crystal	space group	method	largest local magnetic moment (spin contribution) [μ_B]
CrI₄Li₂	C2/m	r²SCAN	3.837